We ran r²SCAN+rVV10 on a sheet of Sb$_{4}$SeTe$_{5}$ (No. 10) (2-layer) and found that its electron affinity is 4.36 eV.
When Ge$_{5}$Si (No. 11) is calculated with PBEsol, the volume is 22.3 Å³ per atom.
We ran HSE06 on PbPd$_{2}$Ce$_{2}$ (No. 127) and found that its density of states within about 0.2 eV of the Fermi level is 1.052 states/eV per atom.
When Al$_{3}$AgMn$_{2}$ (No. 123) is calculated with r2SCAN, the lattice constant a is 2.765 Å, the lattice constant c is 11.25 Å, the density is 5.766 g/cm³, the mean distance to the nearest neighbour is 2.647 Å and the shortest distance between two atoms is 2.618 Å.
When MoLa$_{2}$MgO$_{6}$ (No. 148) is calculated with r2SCAN, the density of states within about 0.4 eV of the Fermi level is 0.306 states/eV per atom, the spin polarisation near the Fermi level is 100 % and the largest spin moment on one atom is 1.207 μB.
We ran PET-OMat-S (machine-learned potential) on InAlPt$_{4}$Hf$_{4}$Sb$_{2}$ (No. 82) and found that its energy of formation is -0.95 eV per atom.
We ran PBEsol on AgPd$_{8}$ (No. 12) and found that its volume is 14.7 Å³ per atom.
When a neutral Cu-site vacancy (V$_{\mathrm{Cu}}$) (next to 3 Ag and 9 Cu) in Cu$_{4}$Ag$_{5}$ (No. 164) (36-atom host supercell, Cu-rich regime) is calculated with r²SCAN+D3(BJ), the defect formation energy is 1.01 eV.
When a (101) slab of Co$_{2}$RbSe$_{2}$ (No. 139) (3.7 Å thick film) is calculated with HISS (remark: doubtful: this k-mesh is coarse for a metal), the work function is 4.28 eV.
When a neutral Sb-on-P antisite defect (Sb$_{\mathrm{P}}$) in GaIn$_{5}$P$_{4}$Sb$_{2}$ (No. 21) (24 atoms per supercell, pure elements as reference) is calculated with r²SCAN+SOC, the defect formation energy is 0.46 eV.
We ran r²SCAN+SOC on Rh$_{8}$Nb (No. 139) and found that its density of states within about 0.2 eV of the Fermi level is 1.054 states/eV per atom.
We ran r2SCAN on a (100) slab of orthorhombic BeSiN$_{2}$ (No. 33) (7.5 Å thick film) and found that its ionization potential is 5.88 eV.
We ran PBEsol on a (110) slab of BiTaTi$_{2}$ (No. 123) (4.9 Å thick film) and found that its surface energy is 1.42 J/m².
We ran PBEsol on In$_{2}$CdSiAs$_{4}$ (No. 121) and found that its bulk modulus is 61 GPa.
When a (100) slab of CuAuZr (No. 107) (8.5 Å thick film) is calculated with HSE06, the density of states within about 0.2 eV of the Fermi level is 0.397 states/eV per atom.
We ran DD-RSH-CAM on Ge substituting for B in Ba4B2N4O (Cmce) (1 in 8) and found that its calculated widest gap near the Fermi level is 2.880 eV, its calculated gap between filled and empty levels is 2.880 eV, its net spin moment of the cell is 1 μB and its largest spin moment on one atom is 0.261 μB.